Calculated properties

polar orthorhombic Hf0.5Zr0.5O2 (space group 29) with cation-site Zn at 3.12% and compensating O vacancies on 1.56% of the O sublattice, film orientation (001), -2% biaxial strain, single quasi-random Zr16Hf15ZnO63 supercell, lowest unconstrained path located for switching 32 formula units by LDA (remark: not checked against measurements; the path passes a structure below both polar states) → switching barrier E_b 29.0 meV per formula unit